## monoclinic Y4CSeS2 [P2/m, #10]
DFT-HSE06 results
calculated band gap: 0.00 eV

## Cu2NiF5 [Cmcm]
DFT-HSE06 results
calculated band gap: 0.00 eV

## trigonal KAgTiF6 [P312, #149]
DFT-HSE06 results
calculated band gap: 4.62 eV

## La12Co5Pd [C2/m]
r2SCAN+rVV10 results
calculated band gap: 0.00 eV